Computed values

At the r2SCAN (on a learned potential's structures, which DFT didn't relax again where its forces were small, with any size correction from that potential's own relaxations) level, CeTh₃O₈ [I4̄3m] (ion: Cu, by: interstitial, directions: 1) shows a migration barrier for interstitial Cu along the easiest path of 2.92 eV.
At the r²SCAN level, Gd₇Ti₅O₂₀ [P1] shows a volume of 13.6 Å³ per atom.
According to the study of a defect (r2SCAN, against HSE06's band edges), the Hᵢ defect in Ca₂Cd₂As₂Te [R3̄m] has a defect's formation energy in mid-gap, under the growth that favours it of 1.72 eV.
At the r²SCAN level, the (21̄1̄1) surface of CeGeAsO₆ [P312] shows a surface energy of 1.06 J/m².
According to r²SCAN, Sr₂Zr₅N₈ [Cm] has an energy above competing phases of 41 meV/atom.
According to r²SCAN, the (0001) surface of LiNiGe [P63/mmc] has an adsorption energy of whole H2S in r2SCAN of -0.45 eV.
At the vdW-DF3-opt2 level, Ga(NH₂)F₂ [P2₁2₁2₁] shows a volume of 9.3 Å³ per atom.
At the r²SCAN level, the (110) surface of TaNi₂Pt [I4/mmm] (non-spin-polarized) shows a work function of 4.63 eV.
At the r²SCAN level, ScHf₃N₄ [Pm3̄m] shows a bulk modulus of 268 GPa.
At the r²SCAN level, BeGeAs2 [Pca21] shows a shear modulus of 58 GPa and a Young's modulus of 139 GPa.
At the r²SCAN level, Ta₃Pd₂S₆ [P6₃/mmc] shows a net magnetic moment of 0.00 μB per atom.
According to r²SCAN, Hf₂Te [C2/m] has a density of 10.06 g/cm³, an energy above competing phases of 26 meV/atom, a cohesive energy of 5.55 eV/atom and a states at Fermi level of 0.59 per eV per atom.
According to r2SCAN+rVV10, InGaS₃ [P31c] has a barrier to sliding of 0.46 meV/Å².
At the r2SCAN+rVV10 level, LiBiAl₆V₈O₃₂ [R3] shows a net magnetic moment of 0.00 μB per atom.
At the HSE level, ordered Mg₀.₄Zn₀.₆O [Pna2₁] shows a calculated band gap of 3.58 eV. Experimentally, Mg0.4Zn0.6O (alloy, wurtzite, P63mc) has an optical gap of 4.35 eV (film, 298 K, direct-gap plot, excitonic edge, barrier layer, optical transmittance).
According to HSE, SrGe₄O₉ [P321] has a calculated band gap of 5.21 eV.
According to r²SCAN, NiRh₃O₈ [Pmmm] has a net magnetic moment of 0.00 μB per atom.
At the r²SCAN level, the V_O⁰ defect in ordered Ba₀.₅Sr₁.₅MnTiO₆ [P6₃/mmc] shows a change of the net moment by a vacancy of 0.00 μB.
According to r²SCAN, Ru₂Rh₃ [R3̄m] has a volume of 13.7 Å³ per atom.
According to r²SCAN, Li₇TlCo₈C₃₂O₃₂ [R3m] has a volume of 17.3 Å³ per atom.
At the the study of doping limits (r2SCAN+rVV10, against HSE06's band edges) level, Mo2Te3S [P63/mmc] shows a n-type doping limit below the conduction-band bottom of -1.14 eV.
At the r²SCAN level, Fe₇Co₈Al [Pm3̄m] shows a formation energy of -0.26 eV per atom.
At the HSE level, Sr₂Bi₂O₂S₃ [C2/m] shows a calculated least direct gap of 2.17 eV and a calculated band gap with spin-orbit coupling of 1.61 eV.
According to r²SCAN, Li₂WO₄(II) has a density of 5.83 g/cm³, an energy above competing phases of -29 meV/atom and a cohesive energy of 5.63 eV/atom.